Computed values

Compound  System  Method  Remark  A_iso(¹H) [MHz]  Axial component b of the ¹H hyperfine tensor (with A∥ = a + 2b) [MHz]  Voronoi spin population of the atom [electrons]
sapphire (Al₂O₃)  (Hᵢ–La_Al) defect complex, charge 0, spin 1/2, about C1 symmetry, nucleus: H with 2 Al at 1.90 to 2.02 Å, 6 O at 1.97 to 2.15 Å and 1 La at 2.82 Å, part of the defect and with the most spin  DD-PBE0 on HSE06 geometries  this charge is never the stable one  1425  7.23  0.667
zircon (O₄SiZr)  (Hᵢ–Al_Si) defect complex, charge -1, spin 1/2, about C1 symmetry, nucleus: H with 1 O at 0.98 Å and 1 Zr at 2.49 Å, part of the defect, 2.49 Å from the atom with the most spin  PBEsol on HSE06 geometries  this charge is never the stable one  9.64  3.04  0.014